DFT results

beta-gallium oxide [C2/m, #12], carbon–silicon complex (C_O–Si_Ga), charge 0, spin 1/2, on the Ga site with 4 O at a mean 1.84 Å and the O site with 3 Ga at a mean 1.87 Å, about C1 symmetry, nucleus: Ga with 1 C at 1.94 Å and 5 O at 1.98 to 2.20 Å, 1.94 Å from the atom with the most spin
functional: r²SCAN on HSE06 geometries
C_Q(⁶⁹Ga): -51.1 MHz
site spin magnetisation (Voronoi-cell integration): -0.001 electrons

wurtzite gallium nitride [P63mc, #186], aluminum–beryllium complex (Al_Ga–Be_Ga), charge 0, spin 1/2, about Cs symmetry, nucleus: Ga with 4 N at 1.94 to 1.95 Å, 4.36 Å from the atom with the most spin, mean of 2 alike
functional: PBEsol on HSE06 geometries
C_Q(⁶⁹Ga): 2.24 MHz
site spin magnetisation (Voronoi-cell integration): 0.001 electrons